Computed values

Calculations on [CeF(OH)(H2O)5]+ (solvent: water) (distorted capped trigonal prismatic, doublet) with ωB97M-V/SMD//B3LYP-D4 with no outer waters yield a Ce–F Wiberg bond index of 0.68, a WBI(Ce–OH) of 0.70, a smallest Wiberg bond order among the Ce–OH2 bonds of 0.22 and a maximum cerium–water bond order (Wiberg) of 0.29.